{"compound": "tetragonal Li2TlAsS4(100) surface", "space_group": "I-42m", "system": "thickness t = 6.6 Å", "method": "HSE12+SOC", "remark": "doubtful: it includes the strain energy of another functional's geometry", "surface energy σ [J/m2]": 0.2}
{"compound": "tetragonal ZrGaAl2", "space_group": "P4/mmm", "system": "neutral native Zr interstitial, supercell size: 32 atoms, reference: pure elements", "method": "MACE-MPA-0 (machine-learned potential)", "E_form [eV]": 3.1}
{"compound": "tetragonal FeRh2Al3(110) surface", "space_group": "P4/mmm", "system": "thickness t = 4.1 Å", "method": "GGA-PBEsol", "total magnetic moment per atom [μB/atom]": 0.4}
{"compound": "monoclinic In3S4", "space_group": "C2/m", "method": "rev-vdW-DF2", "electronic density of states near the Fermi level (within about 0.4 eV) [states/eV per atom]": 0.185}
{"compound": "2H-TaS2", "space_group": "P63/mmc", "system": "La substituting for Ta, 1 in 8", "method": "rVV10", "electronic density of states near the Fermi level (within about 0.4 eV) [states/eV per atom]": 0.551}
{"compound": "TaNi2P2", "system": "slab cut parallel to the (11-20) plane, ca. 15 Å thick, in the ordered crystal's own setting", "method": "GGA-PBEsol", "electronic density of states near the Fermi level (within about 0.2 eV) [states/eV per atom]": 0.566}
{"compound": "trigonal Ca3Pd2In3Ge", "space_group": "P31m", "system": "neutral vacant In site, supercell size: 27 atoms, reference: pure elements", "method": "r²SCAN", "E_form [eV]": 1.4}
{"compound": "tetragonal Sc4HfRu(110) surface", "space_group": "P4/mmm", "system": "thickness t = 9.0 Å", "method": "PET-OMAD-S (machine-learned potential)", "surface energy σ [J/m2]": 1.3}
{"compound": "HfRh6Al5", "space_group": "Cmmm", "system": "(010) surface, 18.9 Å film", "method": "r²SCAN", "electronic density of states near the Fermi level (within about 0.2 eV) [states/eV per atom]": 0.424}
{"compound": "NiSeS", "system": "two-dimensional structure", "method": "r²SCAN", "electronic density of states near the Fermi level (within about 0.4 eV) [states/eV per atom]": 0.464}
{"compound": "Sc3GaO6", "space_group": "R-3", "system": "Zn substituting for Ga (site 1 of 2), 1 in 4", "method": "PET-OMat-S (machine-learned potential)", "substitution energy [eV]": 2.3}
{"compound": "triclinic ordered Sn0.1Ge0.1Si0.8", "space_group": "P1", "system": "neutral vacant Si site (site 2 of 8), supercell size: 30 atoms, reference: pure elements", "method": "r²SCAN", "E_form [eV]": 2.7}